Computed values

InCuNiSn (space group F-43m) was studied in PBE, where its mean atomic volume equals 18.0 Å³/atom.
Ge2SbGaTe5 (space group P3m1) (+2% biaxial strain in the (0001) plane) was studied in rev-vdW-DF2, where its a equals 4.278 Å, its cell parameter along the c axis equals 16.30 Å, its density equals 6.263 g/cc, its mean NN distance equals 2.947 Å, its shortest Sb–X distance (X in the first shell) equals 3.017 Å and its longest Sb–X distance (X = first-shell neighbor) equals 3.209 Å.
hexagonal dichromium nitride (+1.5% biaxial strain in the (0001) plane) was studied in PET-OMAD-S (machine-learned potential), where its energy relative to the unstrained structure equals 3.739 meV/atom and its average in-plane normal stress (+ tensile, − compressive) equals 4.117 GPa.
Within PET-MAD-S 1.6 (machine-learned potential), ordered Hf0.5Ti0.5C (space group Pmmn) (remark: without LO-TO splitting) is found to have a highest optical phonon frequency at Γ of 675 1/cm.
Within PBEsol, In2AlGaN3As (space group Amm2) is found to have a mean atomic volume of 15.9 Å³/atom.
Within PBE, a sheet of Zr2N2ClBr (remark: doubtful: it includes the strain energy of another functional's geometry) is found to have an enthalpy of formation of -1.78 eV/atom.
Mg3ZnO4 (space group P4/mmm) (at 20 GPa) was studied in PBEsol, where its a equals 2.895 Å, its cell parameter along the c axis equals 8.180 Å, its density equals 4.899 g/cc, its mean NN distance equals 2.035 Å, its shortest O–X distance (X in the first shell) equals 2.019 Å and its longest O–X distance (X = first-shell neighbor) equals 2.071 Å.
Within PBE, CsScPBr (space group R3m) (remark: doubtful) is found to have an orientationally averaged effective hole mass (harmonic average) of 1.702 mₑ.